Formula & Case & Theory & Remark & Result \\
\hline
amorphous Si3N4 with 4.3 NH2 and 4.3 NH per nm² & reaction N-H* + Ru(EtCp)2 → N-Ru(EtCp)* + EtCpH (Ru(EtCp)2 = bis(ethylcyclopentadienyl)ruthenium) at a full inhibitor layer of 1,2-ethanedithiol (bound by ethanedithiol + NH2* → C2H5S2* + NH3; 3.4 per nm²), 1.16 nm² cell, gas at 10 Pa & transition-state theory on ωB97M-V//r2SCAN+rVV10 & not checked against measurements; an unconfirmed saddle; crowded by its periodic images; its edge-sharing tetrahedra may be unusually reactive; one patch of a glass that a learned potential made; the reference layer relaxed to a lower form; the slab has a lower form; with estimated vibrations & log10 of the forward rate constant from the adsorbed state (s⁻¹) at 250 °C -24.1 \\
bare Co(0001) surface & reaction [C4H9O3P]H* + MoCl5 → [C4H9O3P]MoCl4* + HCl at a full inhibitor layer of butylphosphonic acid (bound by BuPO3H2 → PC4H10O3* + ½ H2; 5.4 per nm²), 1.47 nm² cell, gas at 10 Pa & transition-state theory on rev-vdW-DF2//r2SCAN+rVV10 & not checked against measurements; from a constrained structure, not a true saddle; the adsorbed precursor is ionized, so this holds only at about one per cell; with estimated vibrations & log10 of the forward rate constant from the adsorbed state (s⁻¹) at 400 °C -27.3 \\
amorphous Al2O3 with 7.2 OH per nm² & reaction O-[C6H12BO2]* + MoO2Cl2 → O-MoOCl2(O[C6H12BO2])* at a full inhibitor layer of pinacolborane (bound by HBpin + H* → BC6H12O2* + H2; 2.7 per nm²), less one molecule per cell,, 1.11 nm² cell, gas at 10 Pa & transition-state theory on ωB97M-V//r2SCAN+rVV10 & not checked against measurements; one patch of a glass that a learned potential made; the slab has a lower form; with estimated vibrations & log10 of the forward rate constant from the adsorbed state (s⁻¹) at 400 °C -4.5 \\
amorphous HfO2 with 6.7 F per nm² & reaction F* + Hf(MeCp)2Me(OMe) → Me* + Hf(MeCp)2F(OMe) (Hf(MeCp)2Me(OMe) = methoxo(methyl)bis(methylcyclopentadienyl)hafnium), 1.19 nm² cell, gas at 10 Pa & transition-state theory on rev-vdW-DF2//r2SCAN+rVV10 & this method missed its lab check on sticking probabilities; a lower path may exist; one patch of a glass that a learned potential made; the slab has a lower form; with estimated vibrations & log10 of the forward rate constant from the adsorbed state (s⁻¹) at 250 °C -0.1 \\
bare TiN(100) & reaction RuCpEt(CO)2 → RuC9H10O2* (in which its C bonds to the surface's N; RuCpEt(CO)2 = dicarbonyl(cyclopentadienyl)(ethyl)ruthenium), 1.16 nm² cell, gas at 10 Pa & transition-state theory on optB88-vdW//r2SCAN+rVV10 & r2SCAN+rVV10 missed its lab check on sticking probabilities; the saddle may be that of another motion & log10 of the forward rate constant from the adsorbed state (s⁻¹) at 250 °C 4.5 \\
bare Mo(110) surface & reaction Ta(NtBu)(NMe2)3 → Ta(NtBu)(NMe2)2* + NMe2* (Ta(NtBu)(NMe2)3 = (tert-butylimido)tris(dimethylamido)tantalum) at a full inhibitor layer of aniline (bound by aniline → C6H6N* + ½ H2; 2.6 per nm²), 1.54 nm² cell, gas at 10 Pa & transition-state theory on rev-vdW-DF2//r2SCAN+rVV10 & not checked against measurements; from a constrained structure, not a true saddle; with estimated vibrations & log10 of the forward rate constant from the adsorbed state (s⁻¹) at 250 °C -24.7 \\
Ge(100)-2×1:H, with a single H on every dimer atom & reaction Ge-H* + MoO2Cl2 → Ge-MoO2Cl* + HCl, 1.28 nm² cell, gas at 10 Pa & transition-state theory on HSE06-D3(BJ)//r2SCAN+rVV10 & r2SCAN+rVV10 missed its lab check on sticking probabilities; with estimated vibrations & log10 of the forward rate constant from the adsorbed state (s⁻¹) at 250 °C 3.1 \\
bare Ru(0001) surface & reaction [C8H20NSi]* + HfCp(NMe2)3 → NMe2* + [C8H20NSi]Hf(C5H5)(NMe2)2* (HfCp(NMe2)3 = (cyclopentadienyl)tris(dimethylamido)hafnium) at a full inhibitor layer of butyl(dimethylamino)dimethylsilane (bound by SiMe2(nBu)(NMe2) → SiC8H20N* + ½ H2; 1.9 per nm²), 1.57 nm² cell, gas at 10 Pa & transition-state theory on rev-vdW-DF2//r2SCAN+rVV10 & not checked against measurements; from a constrained structure, not a true saddle; with estimated vibrations & log10 of the forward rate constant from the adsorbed state (s⁻¹) at 250 °C -19.3 \\
bare W(110) surface & reaction Mo(NMe2)4 → Mo(NMe2)3* + NMe2* (Mo(NMe2)4 = tetrakis(dimethylamido)molybdenum) at a full inhibitor layer of aniline (bound by aniline → C6H6N* + ½ H2; 2.7 per nm²), 1.48 nm² cell, gas at 10 Pa & transition-state theory on rev-vdW-DF2//r2SCAN+rVV10 & not checked against measurements; from a constrained structure, not a true saddle; its electronic state is in doubt; with estimated vibrations & log10 of the forward rate constant from the adsorbed state (s⁻¹) at 250 °C -30.4 \\
bare Cu(111) surface & reaction Ru(EtCp)2 → Ru(EtCp)* + EtCp* (Ru(EtCp)2 = bis(ethylcyclopentadienyl)ruthenium) at a full inhibitor layer of 1,2,4-triazole (bound by triazole → C2H2N3* + ½ H2; 5.4 per nm²), less one molecule per cell,, 1.48 nm² cell, gas at 10 Pa & transition-state theory on rev-vdW-DF2//r2SCAN+rVV10 & not checked against measurements; a lower path may exist; from a constrained structure, not a true saddle; the inhibitors move aside, over an unknown barrier; with estimated vibrations & log10 of the forward rate constant from the adsorbed state (s⁻¹) at 250 °C -9.5 \\
bare Rh(111) surface & reaction MoCl5 → MoCl4* + Cl* at a full inhibitor layer of aniline (bound by aniline → C6H6N* + ½ H2; 3.0 per nm²), less one molecule per cell,, 0.99 nm² cell, gas at 10 Pa & transition-state theory on optB88-vdW//r2SCAN+rVV10 & not checked against measurements; its electronic state is in doubt; other bonds change too; r2SCAN+rVV10's magnetism here may be an artefact; the inhibitors move aside, over an unknown barrier; with estimated vibrations & log10 of the forward rate constant from the adsorbed state (s⁻¹) at 400 °C 13.1 \\
Si(100)-(2×1), with one NH2 and one H on each dimer, and every NH2 on the same side of the row & reaction [C4H9S]* + Hf(NMe2)4 → NMe2* + [C4H9S]Hf(NMe2)3 (Hf(NMe2)4 = tetrakis(dimethylamido)hafnium) at a full inhibitor layer of butanethiol (bound by BuSH + NH2* → C4H9S* + NH3; 3.4 per nm²), less one molecule per cell,, 1.18 nm² cell, gas at 10 Pa & transition-state theory on rev-vdW-DF2//r2SCAN+rVV10 & not checked against measurements; from a constrained structure, not a true saddle; with estimated vibrations & log10 of the forward rate constant from the adsorbed state (s⁻¹) at 250 °C -1.4 \\
amorphous WO3 with 4.1 OH per nm² (a model of tungsten's native oxide) & reaction Mo(NMe2)4 → Mo(NMe2)3* + NMe2* (Mo(NMe2)4 = tetrakis(dimethylamido)molybdenum), 1.46 nm² cell, gas at 10 Pa & transition-state theory on rev-vdW-DF2//r2SCAN+rVV10 & this method missed its lab check on sticking probabilities; from a constrained structure, not a true saddle; its electronic state is in doubt; one patch of a glass that a learned potential made; with estimated vibrations & log10 of the forward rate constant from the adsorbed state (s⁻¹) at 250 °C 10.3 \\
wurtzite CoO(0001) with 5.7 bridging OH per nm² (a model of cobalt's native oxide) & reaction Ru(tmm)(CO)3 → C7H5O3Ru* + H* (by C-H scission, and then H2O leaves to the gas; Ru(tmm)(CO)3 = tricarbonyl(trimethylenemethane)ruthenium) at a full inhibitor layer of butylphosphonic acid (bound by BuPO3H2 → PC4H10O3* + H*; 2.8 per nm²), less one molecule per cell,, 1.40 nm² cell, gas at 10 Pa & transition-state theory on optB88-vdW//r2SCAN+rVV10 & not checked against measurements; from a constrained structure, not a true saddle; the highest top is that of the by-product's leaving; the true top may be higher; this method nearly closes the oxide's gap; with estimated vibrations & log10 of the forward rate constant from the adsorbed state (s⁻¹) at 250 °C -5.7 \\
non-crystalline InGaZnO$_4$ with 6.9 surface OH groups per square nanometer & reaction O-H* + Ru(dmbd)(CO)3 → O-Ru(CO)3(dmbd·H)* (Ru(dmbd)(CO)3 = tricarbonyl(2,3-dimethylbutadiene)ruthenium), 1.16 nm² cell, gas at 10 Pa & transition-state theory on rev-vdW-DF2//r2SCAN+rVV10 & this method missed its lab check on sticking probabilities; a lower path may exist; one patch of a glass that a learned potential made; the slab has a lower form; with estimated vibrations & log10 of the forward rate constant from the adsorbed state (s⁻¹) at 250 °C -4.0 \\
bare Ta(110) surface & reaction SiMe3(NMe2) → SiMe3* + NMe2* (SiMe3(NMe2) = (dimethylamino)trimethylsilane), 1.23 nm² cell, gas at 10 Pa & transition-state theory on optB88-vdW//r2SCAN+rVV10 & r2SCAN+rVV10 missed its lab check on sticking probabilities; a higher saddle may lie on the way; an unconfirmed saddle; with estimated vibrations & log10 of the forward rate constant from the adsorbed state (s⁻¹) at 250 °C 4.9 \\